Calculated properties

- HfPtS4 (P-3m1), neutral Pt vacancy, 24-atom cell, from the pure elements: HSE06+D3(BJ) (remark: doubtful: it includes the strain energy of another functional's geometry) formation enthalpy 4.28 eV
- tetragonal USbSe (P4/nmm): HSEsol calculated band gap 0.00 eV